InGaZnO4 in the amorphous phase, O atom (bonded to 1 In, 1 Ga and 1 Zn; 3.11 Å from the defect) at an O vacancy holding one H (charge +1; as H on metal; the missing O was bonded to 1 In and 2 Zn; nearest metals Zn at 2.0 Å, In at 2.1 Å, Zn at 2.3 Å, Ga at 2.8 Å and Ga at 3.0 Å); HSE06 on r2SCAN geometries (remark: such values missed their lab check; a learned potential made the glass); quadrupole coupling C_Q of ¹⁷O 5.46 MHz